Computed values

[HSE06+D3] monoclinic C5FeO5 (space group C2/c): calculated bandgap = 4.90 eV